crystal	space group	method	result
AlNbC2	R-3m	PET-OMat-S (machine-learned potential)	shear modulus (VRH average) 130.2 GPa; Young's modulus E in the Hill approximation 329.6 GPa; C11 474.0 GPa; C12 111.6 GPa; C13 131.0 GPa; C33 417.7 GPa
B2 ScZn	Pm-3m, no. 221	PBEsol	average DOS within approximately ±0.4 eV of the Fermi level 0.866 states/eV per atom; shear modulus (VRH average) 47.45 GPa; Young's modulus E in the Hill approximation 119.7 GPa; C11 116.7 GPa; C12 67.02 GPa; C44 73.04 GPa